DFT (PBE) predicts that a sheet of Pt$_{3}$Te$_{2}$ (-1% biaxial strain in its plane) has a work function of 3.81 eV.
PBE+D2 gives MnTiO$_{2}$Br$_{2}$ in No. 25 a total magnetic moment per atom of 0.83 μB per atom.